Computed values

With r²SCAN+rVV10, we obtain for O2 on bare low-quartz SiO2(0001) with siloxane bridges (molecularly adsorbed at 0.70 per nm²) a shortest nonbonded distance from adsorbate O to surface O of 3.11 Å and a largest change in O-O bond length on adsorption of 0.000 Å.